Computed values

crystal  system  functional  remark  binding energy to the surface (negative if bound) [eV]
NMe3 adsorbed on amorphous SiO2 with 2.1 OSiMe3 and 2.1 OH per nm²  molecularly adsorbed at 0.69 per nm²  RPBE-D3//r2SCAN+rVV10  not checked against measurements; one small patch, and a learned potential made the glass; the surface is metastable, as it has a lower form  -0.39